NbB2 (P6/mmm), vacancy-mediated titanium diffusion, on Nb's site, paired with a vacancy of Nb by RPBE on r²SCAN geometries (remark: not checked against measurements) -> solute-vacancy binding energy (positive if they attract) 0.00 eV